Computed values

We ran r2SCAN+rVV10 on the reaction Si-O + HBr → Si-Br + H-O of one molecule with one Si-O bond in glassy Si4O5N2 (at one 1.62 Å bond picked for a low transition state, with the attacked Si bonded to 2 O and 2 N, and the leaving O to 2 Si at an angle of 132° to the bond) (remark: not checked against measurements; a learned potential made the glass) and found that its insertion energy of the intact molecule from the gas phase to a site beside the bond in the empty glass is -0.40 eV. When the reaction Ge-Se + HF → Ge-F + H-Se of one molecule with one Ge-Se bond in glassy GeSe2 (at one 2.56 Å bond picked for a low transition state, with the attacked Ge bonded to 2 Se, and the leaving Se to 2 Ge at an angle of 111° to the bond) is calculated with PBE0-D3(BJ) on r2SCAN+rVV10 geometries (remark: not checked against measurements; a learned potential made the glass), the insertion energy of the intact molecule from the gas phase to a site beside the bond in the empty glass is -0.07 eV. We ran rev-vdW-DF2 on r2SCAN+rVV10 geometries on the reaction Si-O + CH3OH → Si-OCH3 + H-O of one molecule with one Si-O bond in porous organosilicate glass (SiCOH) with two methyl groups to three Si (modelled as Si27C18O45H54) (at one 1.61 Å bond picked as typical, with the attacked Si bonded to 4 O, and the leaving O to 2 Si at an angle of 143° to the bond) (remark: not checked against measurements; the glass is a bond-switching model) and found that its insertion energy of the intact molecule from the gas phase to a site beside the bond in the empty glass is -0.47 eV. We ran PBE0-D3(BJ) on r2SCAN+rVV10 geometries on the reaction Ge-Ge + HF → Ge-F + H-Ge of one molecule with one Ge-Ge bond in glassy GeSe (at one 2.5 Å bond picked for a low product, with the attacked Ge bonded to 3 Se and 1 Ge, and the leaving Ge to 4 Ge at angles of 82°, 107° and 112° to the bond) (remark: not checked against measurements; a learned potential made the glass) and found that its insertion energy of the intact molecule from the gas phase to a site beside the bond in the empty glass is 0.15 eV. We ran PBE0-D3(BJ) on r2SCAN+rVV10 geometries on the reaction P-O + CH3OH → P-OCH3 + H-O of one molecule with one P-O bond in borophosphosilicate glass with three B and two P to 14 Si (modelled as Si28B6P4O75) (at one 1.59 Å bond picked as typical, with the attacked P bonded to 4 O, and the leaving O to 1 P and 1 Si at an angle of 129° to the bond) (remark: not checked against measurements; the glass is a bond-switching model) and found that its insertion energy of the intact molecule from the gas phase to a site beside the bond in the empty glass is 0.13 eV. When the reaction Mg-O + H2 → Mg-H + H-O of one molecule with one Mg-O bond in glassy MgSiO3 (at one 2.03 Å bond picked as typical, with the attacked Mg bonded to 5 O, and the leaving O to 1 Si and 2 Mg at angles of 121° and 124° to the bond) is calculated with rev-vdW-DF2 on r2SCAN+rVV10 geometries (remark: not checked against measurements; a learned potential made the glass; the search is unsure in glasses with a metal), the insertion energy of the intact molecule from the gas phase to a site beside the bond in the empty glass is 0.40 eV. When the reaction Si-O + CH3OH → Si-OCH3 + H-O of one molecule with one Si-O bond in organosilicate glass (SiCOH) with CH3/Si = 1 (Si22C22O33H66 model) (at one 1.63 Å bond picked as typical, with the attacked Si bonded to 3 O and 1 C, and the leaving O to 2 Si at an angle of 130° to the bond) is calculated with PBE0-D3(BJ) on r2SCAN+rVV10 geometries (remark: not checked against measurements; the glass is a bond-switching model), the insertion energy of the intact molecule from the gas phase to a site beside the bond in the empty glass is -0.40 eV. When the reaction Si-O + HBr → Si-Br + H-O of one molecule with one Si-O bond in amorphous SiOCN with 11 at.% H (Si40O40N18C10H14 model) (at one 1.62 Å bond picked as typical, with the attacked Si bonded to 3 O and 1 N, and the leaving O to 2 Si at an angle of 120° to the bond) is calculated with r2SCAN+rVV10 (remark: not checked against measurements; the glass is a bond-switching model), the insertion energy of the intact molecule from the gas phase to a site beside the bond in the empty glass is -0.47 eV. When the reaction B-C + CH3OH → B-OCH3 + H-C of one molecule with one B-C bond in amorphous SiBCN with 8 at.% H (Si28B24N54C8H10 model) (at one 1.6 Å bond picked as typical, with the attacked B bonded to 2 N and 1 C, and the leaving C to 2 B and 2 Si at angles of 92°, 118° and 121° to the bond) is calculated with PBE0-D3(BJ) on r2SCAN+rVV10 geometries (remark: not checked against measurements; the glass is a bond-switching model; other bonds change too; this glass's gap and easiest reactions may be those of defects), the insertion energy of the intact molecule from the gas phase to a site beside the bond in the empty glass is -1.00 eV. When the reaction Si-O + H2 → Si-H + H-O of one molecule with one Si-O bond in SiOₓ glass (x = 1.5, simulated as Si44O66) (at one 1.62 Å bond picked as typical, with the attacked Si bonded to 3 O and 1 Si, and the leaving O to 2 Si at an angle of 148° to the bond) is calculated with r2SCAN on r2SCAN+rVV10 geometries (remark: not checked against measurements; the glass is a bond-switching model), the insertion energy of the intact molecule from the gas phase to a site beside the bond in the empty glass is 0.05 eV. We ran r2SCAN+rVV10 on the reaction W-O + H2S → W-SH + H-O of one molecule with one W-O bond in glassy WO3 (at one 1.7 Å bond picked for a low product, with the attacked W bonded to 4 O, and the leaving O to 1 W) (remark: not checked against measurements; a learned potential made the glass; other bonds change too; its cells are open ones, with large voids; the search is unsure in glasses with a metal) and found that its insertion energy of the intact molecule from the gas phase to a site beside the bond in the empty glass is -0.29 eV. When the reaction S-S + HCl → S-Cl + H-S of one molecule with one S-S bond in glassy GeS2 (at one 2.06 Å bond picked as typical, with the attacked S bonded to 1 S and 1 Ge, and the leaving S to 1 S and 1 Ge at an angle of 94° to the bond) is calculated with r2SCAN on r2SCAN+rVV10 geometries (remark: not checked against measurements; a learned potential made the glass), the insertion energy of the intact molecule from the gas phase to a site beside the bond in the empty glass is -0.14 eV. When the reaction Zr-O + H2 → Zr-H + H-O of one molecule with one Zr-O bond in glassy Zr2Al2O7 (at one 2 Å bond picked for a low product, with the attacked Zr bonded to 6 O, and the leaving O to 3 Zr at angles of 103° and 126° to the bond) is calculated with PBE0-D3(BJ) on r2SCAN+rVV10 geometries (remark: not checked against measurements; a learned potential made the glass; other bonds change too; the search is unsure in glasses with a metal), the insertion energy of the intact molecule from the gas phase to a site beside the bond in the empty glass is 0.53 eV. When the reaction Si-O + HCl → Si-Cl + H-O of one molecule with one Si-O bond in glassy Al2SiO5 (at one 1.61 Å bond picked as typical, with the attacked Si bonded to 4 O, and the leaving O to 2 Si at an angle of 144° to the bond) is calculated with r2SCAN+rVV10 (remark: not checked against measurements; a learned potential made the glass; other bonds change too; the search is unsure in glasses with a metal; includes a lasting rearrangement of the glass), the insertion energy of the intact molecule from the gas phase to a site beside the bond in the empty glass is -0.39 eV. When the reaction Te-O + NH3 → Te-NH2 + H-O of one molecule with one Te-O bond in glassy TeO2 (at one 1.95 Å bond picked for a low transition state, with the attacked Te bonded to 4 O, and the leaving O to 2 Te at an angle of 134° to the bond) is calculated with PBE0-D3(BJ) on r2SCAN+rVV10 geometries (remark: not checked against measurements; a learned potential made the glass), the insertion energy of the intact molecule from the gas phase to a site beside the bond in the empty glass is 0.03 eV. We ran PBE0-D3(BJ) on r2SCAN+rVV10 geometries on the reaction Ca-O + NH3 → Ca-NH2 + H-O of one molecule with one Ca-O bond in amorphous CaMgSi2O6 (at one 2.31 Å bond picked for a low transition state and for a low product, with the attacked Ca bonded to 6 O, and the leaving O to 1 Si and 2 Ca at angles of 108° and 132° to the bond) (remark: not checked against measurements; a learned potential made the glass; other bonds change too; the search is unsure in glasses with a metal) and found that its insertion energy of the intact molecule from the gas phase to a site beside the bond in the empty glass is -0.51 eV. When the reaction Si-O + NH3 → Si-NH2 + H-O of one molecule with one Si-O bond in glassy Hf2Si2O5N2 (at one 1.6 Å bond picked as typical, with the attacked Si bonded to 2 O and 2 N, and the leaving O to 1 Si and 2 Hf at angles of 94° and 154° to the bond) is calculated with r2SCAN+rVV10 (remark: not checked against measurements; a learned potential made the glass; other bonds change too; the search is unsure in glasses with a metal), the insertion energy of the intact molecule from the gas phase to a site beside the bond in the empty glass is 0.13 eV. When the reaction Si-O + H2 → Si-H + H-O of one molecule with one Si-O bond in glassy ZrSiO4 (at one 1.65 Å bond picked as typical, with the attacked Si bonded to 4 O, and the leaving O to 1 Si and 2 Zr at angles of 98° and 139° to the bond) is calculated with rev-vdW-DF2 on r2SCAN+rVV10 geometries (remark: not checked against measurements; a learned potential made the glass; the search is unsure in glasses with a metal), the insertion energy of the intact molecule from the gas phase to a site beside the bond in the empty glass is 0.23 eV. We ran rev-vdW-DF2 on r2SCAN+rVV10 geometries on the reaction As-As + HF → As-F + H-As of one molecule with one As-As bond in glassy As2Se3 (at one 2.55 Å bond picked for a low transition state, with the attacked As bonded to 2 Se and 1 As, and the leaving As to 2 Se and 1 As at angles of 101° and 103° to the bond) (remark: not checked against measurements; a learned potential made the glass) and found that its insertion energy of the intact molecule from the gas phase to a site beside the bond in the empty glass is -0.40 eV. When the reaction Si-O + H2 → Si-H + H-O of one molecule with one Si-O bond in SiOₓ glass (x = 1.75, simulated as Si40O70) (at one 1.63 Å bond picked as typical, with the attacked Si bonded to 3 O and 1 Si, and the leaving O to 2 Si at an angle of 144° to the bond) is calculated with PBE0-D3(BJ) on r2SCAN+rVV10 geometries (remark: not checked against measurements; the glass is a bond-switching model), the insertion energy of the intact molecule from the gas phase to a site beside the bond in the empty glass is -0.16 eV. We ran r2SCAN on r2SCAN+rVV10 geometries on the reaction Zn-O + H2 → Zn-H + H-O of one molecule with one Zn-O bond in amorphous InGaZnO4 (at one 2.05 Å bond picked as typical, with the attacked Zn bonded to 5 O, and the leaving O to 2 In and 2 Zn at angles of 94°, 101° and 118° to the bond) (remark: not checked against measurements; a learned potential made the glass; the search is unsure in glasses with a metal) and found that its insertion energy of the intact molecule from the gas phase to a site beside the bond in the empty glass is 1.34 eV. When the reaction Si-CH3 + CH3OH → Si-OCH3 + CH4 of one molecule with one Si-CH3 bond in hydrogenated amorphous silicon carbide (SiC:H) with 42% H (modelled as Si40C44H60) (at one 1.87 Å bond picked for a low transition state, with the attacked Si bonded to 1 H and 3 C, and the leaving C to 3 H and 1 Si at angles of 107°, 112° and 114° to the bond) is calculated with rev-vdW-DF2 on r2SCAN+rVV10 geometries (remark: not checked against measurements; the glass is a bond-switching model), the insertion energy of the intact molecule from the gas phase to a site beside the bond in the empty glass is 0.00 eV. We ran PBE0-D3(BJ) on r2SCAN+rVV10 geometries on the reaction Si-O + CH3OH → Si-OCH3 + H-O of one molecule with one Si-O bond in phosphosilicate glass with one P to eight Si (modelled as Si32P4O74) (at one 1.63 Å bond picked for a low transition state and for a low product, with the attacked Si bonded to 4 O, and the leaving O to 2 Si at an angle of 126° to the bond) (remark: not checked against measurements; the glass is a bond-switching model) and found that its insertion energy of the intact molecule from the gas phase to a site beside the bond in the empty glass is -0.42 eV. When the reaction Si-O + HCl → Si-Cl + H-O of one molecule with one Si-O bond in amorphous La2Si2O7 (at one 1.69 Å bond picked as typical, with the attacked Si bonded to 4 O, and the leaving O to 2 Si and 1 La at angles of 90° and 135° to the bond) is calculated with rev-vdW-DF2 on r2SCAN+rVV10 geometries (remark: not checked against measurements; a learned potential made the glass; other bonds change too; the search is unsure in glasses with a metal; includes a lasting rearrangement of the glass), the insertion energy of the intact molecule from the gas phase to a site beside the bond in the empty glass is 3.21 eV. We ran r2SCAN+rVV10 on the reaction Si-Si + HCl → Si-Cl + H-Si of one molecule with one Si-Si bond in a-Si:H (10% H, H12Si108 cell) (at one 2.29 Å bond picked for a low transition state, with the attacked Si bonded to 4 Si, and the leaving Si to 4 Si at angles of 62°, 111° and 138° to the bond) (remark: not checked against measurements; a learned potential made the glass; some cells of the glass have a lower form) and found that its insertion energy of the intact molecule from the gas phase to a site beside the bond in the empty glass is -0.17 eV. We ran PBE0-D3(BJ) on r2SCAN+rVV10 geometries on the reaction Al-N + H2 → Al-H + H-N of one molecule with one Al-N bond in glassy Al3O3N (at one 1.85 Å bond picked as typical, with the attacked Al bonded to 2 O and 2 N, and the leaving N to 4 Al at angles of 85°, 107° and 125° to the bond) (remark: not checked against measurements; a learned potential made the glass; the search is unsure in glasses with a metal) and found that its insertion energy of the intact molecule from the gas phase to a site beside the bond in the empty glass is 1.37 eV. When the reaction Si-O + HBr → Si-Br + H-O of one molecule with one Si-O bond in hydrogen-free silicon oxycarbide glass with 9 atomic percent carbon (simulated as Si42C10O64) (at one 1.67 Å bond picked for a low product, with the attacked Si bonded to 4 O, and the leaving O to 2 Si at an angle of 133° to the bond) is calculated with r2SCAN on r2SCAN+rVV10 geometries (remark: not checked against measurements; the glass is a bond-switching model), the insertion energy of the intact molecule from the gas phase to a site beside the bond in the empty glass is -0.26 eV. When the reaction Si-O + NH3 → Si-NH2 + H-O of one molecule with one Si-O bond in glassy TiSi2O6 (at one 1.66 Å bond picked for a low transition state, with the attacked Si bonded to 4 O, and the leaving O to 1 Si and 1 Ti at an angle of 142° to the bond) is calculated with r2SCAN on r2SCAN+rVV10 geometries (remark: not checked against measurements; a learned potential made the glass; other bonds change too; the search is unsure in glasses with a metal; counted from a lower form of the glass), the insertion energy of the intact molecule from the gas phase to a site beside the bond in the empty glass is 0.09 eV. We ran r2SCAN on r2SCAN+rVV10 geometries on the reaction Hf-O + H2 → Hf-H + H-O of one molecule with one Hf-O bond in glassy HfAl2O5 (at one 2.11 Å bond picked as typical, with the attacked Hf bonded to 8 O, and the leaving O to 2 Al and 1 Hf at angles of 106° and 113° to the bond) (remark: not checked against measurements; a learned potential made the glass; other bonds change too; the search is unsure in glasses with a metal) and found that its insertion energy of the intact molecule from the gas phase to a site beside the bond in the empty glass is 1.53 eV. We ran rev-vdW-DF2 on r2SCAN+rVV10 geometries on the reaction Si-O + HF → Si-F + H-O of one molecule with one Si-O bond in glassy Y2Si2O7 (at one 1.67 Å bond picked as typical, with the attacked Si bonded to 4 O, and the leaving O to 2 Si at an angle of 123° to the bond) (remark: not checked against measurements; a learned potential made the glass; the search is unsure in glasses with a metal) and found that its insertion energy of the intact molecule from the gas phase to a site beside the bond in the empty glass is -0.90 eV. When the reaction Ge-O + CH3OH → Ge-OCH3 + H-O of one molecule with one Ge-O bond in glassy GeO2 (at one 1.76 Å bond picked as typical, with the attacked Ge bonded to 4 O, and the leaving O to 2 Ge at an angle of 126° to the bond) is calculated with rev-vdW-DF2 on r2SCAN+rVV10 geometries (remark: not checked against measurements; a learned potential made the glass), the insertion energy of the intact molecule from the gas phase to a site beside the bond in the empty glass is -0.52 eV.